Crystal; Functional; Work of separation W_sep [J m⁻²]; Minimum interfacial distance [Å]; Contact potential difference (CPD) [eV]
P63/mmc Ru(10-10) on Ccce AuSn4(001); r2SCAN+rVV10; 3.22; 2.62; 0.591
Mg (0001) (P6_3/mmc)/Ir (111) (Fm-3m); r2SCAN+rVV10; 3.52; 2.54; -1.77